Calculated properties

Q: What does vdW-DF2 give for XeF2 on bare TiN(111) (Ti termination) (coverage 1.08 per nm², reacted: split into Xe (on Ti) and 2 × F (on Ti), 2 Xe-F bonds opened)?
A: The closest bonding distance of adsorbate F to surface Ti is 2.18 Å.